formula, symmetry, case, theory, remark, result
tetragonal K2NiO2, #139, "(110) surface, 5.5 Å thick film", HISS, -, calculated band-gap energy 4.81 eV
orthorhombic La2Cu2O5, #55, "barium atom occupying a lanthanum lattice site (Ba_{La}), substitution level 1/8", r2SCAN, -, lattice constant a 5.452 Å; unit-cell edge length b 10.61 Å; c-axis length 3.895 Å; ⟨d⟩ from the doped site to its 10 NNs 2.810 Å; ΔV_atom/V_atom 1.341 %
tetragonal Sc3Pd12Al, #123, "neutral boron interstitial (B_{i}), 32-atom supercell, referenced to the pure elements", MACE-MPA-0 (machine-learned potential), -, E_f -0.86 eV
orthorhombic ordered PbSe0.5Te0.5, #59, "(100) surface, 13.3 Å thick film", PBEsol, doubtful, specific surface energy 0.31 J m-2
K2Pd3Se4, Fddd, "neutral K vacancy, 36-atom cell", r2SCAN, -, calculated largest gap near E_F 0.967 eV; calculated electronic gap between occupied and empty levels 0.000 eV
rhombohedral Te2As2S, #166, "free-standing 2D crystal, 2 layers thick", HSE06+D3, -, effective mass of electrons 0.09 m₀
orthorhombic La2Sr2Zn, #69, -, vdW-DF-cx, -, calculated band-gap energy 0.00 eV
orthorhombic ZrVCo, #74, -, PBEsol, -, mean atomic volume 14.5 A^3/atom
hexagonal La2PdAgGe2, #187, "(11-20) surface, 4.4 Å thick film", PBEsol, -, work function 3.91 eV
trigonal InGa3Te3Se, #156, "arsenic atom occupying a selenium lattice site (As_{Se}), substitution level 1/4", r²SCAN+D3(BJ), -, lattice constant a 4.076 Å; c-axis length 16.71 Å; ⟨d⟩ from the doped site to its 3 NNs 2.590 Å; ΔV_atom/V_atom -1.077 %
monoclinic PtAg2, #10, "(100) surface, 13.9 Å thick film", r2SCAN, -, D(E) averaged from about 0.2 eV below to about 0.2 eV above E_F 0.394 states/eV per atom
YTiNbIr2, I-4m2, "(100) surface, 6.5 Å film", PBEsol, -, calculated band-gap energy 0.00 eV
hexagonal YScPd, #189, "(10-10) surface, 12.2 Å thick film", r2SCAN, -, ⟨d_NN⟩ 2.727 Å; film thickness (nucleus to nucleus) 10.97 Å; minimum nearest-neighbour distance 2.527 Å
rhombohedral CaCoNi2Ga4, #166, -, r²SCAN+rVV10, -, mean atomic volume 15.4 A^3/atom
tetragonal CeRh2Si2, #139, "iridium atom occupying a rhodium lattice site (Ir_{Rh}), substitution level 1/10", PBEsol, -, net spin magnetic moment per cell 1.909 μ_B; largest atomic spin magnetic moment 0.337 μ_B; D(E) averaged from about 0.4 eV below to about 0.4 eV above E_F 1.667 states/eV per atom; spin polarisation of the electronic states near the Fermi level 26.18 %
orthorhombic MgCoAs, #62, "(110) surface, 6.7 Å thick film", r²SCAN+rVV10, doubtful, calculated band-gap energy 0.00 eV
W3MoSi8, Cmmm, "neutral W vacancy (site 1 of 2), 24-atom cell", r2SCAN, -, mean radial displacement of the defect's first coordination shell (positive outward) -0.043 Å; maximum atomic displacement in the host lattice 0.054 Å
tetragonal ordered Mg0.4Cd0.6S, #119, "(100) surface, 4.1 Å thick film", WC, -, calculated band-gap energy 2.72 eV
LiCrBr4, -, free-standing 2D crystal, HSE06, -, VBM depth below vacuum 7.25 eV
orthorhombic Au4ZnGe, #70, -, LDA, -, D(E) averaged from about 0.4 eV below to about 0.4 eV above E_F 0.359 states/eV per atom
Li2IrBr6, P-31m, -, rVV10, -, D(E) averaged from about 0.4 eV below to about 0.4 eV above E_F 0.638 states/eV per atom; spin polarisation of the electronic states near the Fermi level -14.19 %; VRH shear modulus G 7.55 GPa; Young's modulus (Voigt–Reuss–Hill average) 20.07 GPa; elastic modulus C11 43.31 GPa; elastic modulus C12 16.17 GPa
tetragonal FeCoZn, #107, "(100) surface, 11.4 Å thick film", PBEsol, -, net spin moment 1.32 μB per atom
monoclinic Mg2Pd2In3, #12, "(100) surface, 4.6 Å thick film", PBEsol, doubtful, D(E) averaged from about 0.2 eV below to about 0.2 eV above E_F 0.604 states/eV per atom
tetragonal Ca4ZrPd5, #123, "(101) surface, 10.1 Å thick film", rev-vdW-DF2, -, D(E) averaged from about 0.2 eV below to about 0.2 eV above E_F 0.665 states/eV per atom